DFT results

At the r2SCAN meta-GGA level, MnPdN₂ (I4̄2d) (uniaxial strain ∥ [100]: -1.2%) shows a density of states within about 0.2 eV of the Fermi level of 0.743 states/eV per atom, an energy relative to the unstrained cell of -0.281 meV/atom and a uniaxial stress, positive in tension of -0.479 GPa.